Simulation summary

## TaZn (P4/mmm)
r2SCAN results
volume-normalised absorption cross-section of a small spherical particle in water over 400–700 nm: 12 μm²/μm³
volume-normalised absorption cross-section of a small spherical particle in water over 700–1350 nm: 5.1 μm²/μm³